{"formula": "CGaMnV", "sg": "P63mc, #186", "xc": "LDA", "heat of formation [eV atom⁻¹]": -0.4}
{"formula": "Zn2HgSe2Te", "sg": "Cm", "xc": "optPBE-vdW", "heat of formation [eV atom⁻¹]": -0.4}
{"formula": "AuF5Mg", "sg": "P-1, #2", "xc": "RPA@r2SCAN", "remark": "doubtful: it includes the strain energy of another functional's geometry", "heat of formation [eV atom⁻¹]": -2.2}
{"formula": "BiHf2Sb3", "sg": "Fmm2, #42", "xc": "LAK", "remark": "doubtful: it includes the strain energy of another functional's geometry", "heat of formation [eV atom⁻¹]": -0.2}
{"formula": "MgMn2O3", "sg": "C2/m, #12", "xc": "PBEsol", "heat of formation [eV atom⁻¹]": -1.7}
{"formula": "C4SiTiW2", "sg": "P3m1, #156", "xc": "RPA@r2SCAN", "heat of formation [eV atom⁻¹]": 0.2}
{"formula": "CoCu2IrPt2", "sg": "C2/m, #12", "xc": "MACE-MPA-0 (machine-learned potential)", "heat of formation [eV atom⁻¹]": 0.0}
{"formula": "MgV2B6", "sg": "P6/mmm", "xc": "r2SCAN", "heat of formation [eV atom⁻¹]": -0.6}
{"formula": "ordered Cd0.25Mg0.75O", "sg": "R-3m, #166", "xc": "r2SCAN", "heat of formation [eV atom⁻¹]": -2.5}
{"formula": "Ni2AuIn", "sg": "P4/mmm", "xc": "PBEsol", "heat of formation [eV atom⁻¹]": -0.1}
{"formula": "ZrRuCoAl", "sg": "F-43m", "xc": "HSE06", "remark": "doubtful: it includes the strain energy of another functional's geometry", "heat of formation [eV atom⁻¹]": -0.7}
{"formula": "Al3Co4Ni2", "sg": "P-3m1, #164", "xc": "PBEsol", "heat of formation [eV atom⁻¹]": -0.2}
{"formula": "niobium trisulphide", "sg": "Cmcm, #63", "xc": "SG4", "remark": "doubtful: it includes the strain energy of another functional's geometry", "heat of formation [eV atom⁻¹]": -0.8}
{"formula": "CuGa4MnSc2", "sg": "Amm2, #38", "xc": "r2SCAN", "remark": "doubtful: it includes the strain energy of another functional's geometry", "heat of formation [eV atom⁻¹]": -0.5}
{"formula": "MgHg3S4", "sg": "R3m", "xc": "GAM", "heat of formation [eV atom⁻¹]": -0.2}
{"formula": "BeCd6S7", "sg": "R3", "xc": "optPBE-vdW", "heat of formation [eV atom⁻¹]": -0.8}
{"formula": "Ag3Cu3Sb2Sn2", "sg": "Pm, #6", "xc": "r2SCAN+SOC", "heat of formation [eV atom⁻¹]": 0.1}
{"formula": "F6HgN6Zn2", "sg": "C2/m, #12", "xc": "vdW-DF3-opt1", "remark": "doubtful: the cell isn't fully relaxed", "heat of formation [eV atom⁻¹]": -1.2}
{"formula": "C3H9ClSi", "sg": "P21/m, #11", "xc": "PBEsol+D3(BJ)", "remark": "doubtful: it includes the strain energy of another functional's geometry", "heat of formation [eV atom⁻¹]": -0.3}
{"formula": "ZnTiF6", "sg": "P-31c", "xc": "LDA", "remark": "doubtful: it includes the strain energy of another functional's geometry", "heat of formation [eV atom⁻¹]": -3.2}
{"formula": "GeSnTe3", "sg": "P-31m, #162", "xc": "r2SCAN+rVV10", "heat of formation [eV atom⁻¹]": -0.2}
{"formula": "CHfNbZn", "sg": "P2/m, #10", "xc": "MACE-MPA-0 (machine-learned potential)", "heat of formation [eV atom⁻¹]": -0.5}
{"formula": "carbon dioxide", "sg": "P42/mnm, #136", "case": "initial space group P42/mnm", "xc": "MACE-MPA-0 (machine-learned potential)", "remark": "doubtful: it includes the strain energy of another functional's geometry", "heat of formation [eV atom⁻¹]": -1.5}
{"formula": "ordered LaSb2O4Br0.5Cl0.5", "sg": "I4/mmm, #139", "xc": "MACE-MPA-0 (machine-learned potential)", "heat of formation [eV atom⁻¹]": -2.1}
{"formula": "PuCo3C", "sg": "Pm-3m", "xc": "LDA", "heat of formation [eV atom⁻¹]": -0.1}
{"formula": "Mg5Sr", "sg": "P6/mmm, #191", "xc": "SevenNet-l3i5 (machine-learned potential)", "heat of formation [eV atom⁻¹]": 0.0}
{"formula": "Ca4HgPb2", "sg": "R-3m", "xc": "PBEsol", "heat of formation [eV atom⁻¹]": -0.6}
{"formula": "As2O2S", "sg": "P1, #1", "case": "P1 ordering, 44% unlike pairs", "xc": "SevenNet-l3i5+D3(BJ) (machine-learned potential)", "heat of formation [eV atom⁻¹]": -0.8}
{"formula": "In6N2P3Sb", "sg": "Pm, #6", "xc": "PET-OMat-S (machine-learned potential)", "heat of formation [eV atom⁻¹]": 0.0}
{"formula": "ordered Hf0.5Zr0.5CoAuZn", "sg": "P-4m2, #115", "xc": "WC", "remark": "doubtful: it includes the strain energy of another functional's geometry", "heat of formation [eV atom⁻¹]": -0.3}
{"formula": "selenium oxydifluoride", "sg": "Pca21, #29", "xc": "r2SCAN+D3(BJ)", "heat of formation [eV atom⁻¹]": -1.5}
{"formula": "ordered Ga0.25Al0.75Sb0.25As0.75", "sg": "P3m1, #156", "xc": "MS1", "heat of formation [eV atom⁻¹]": -0.4}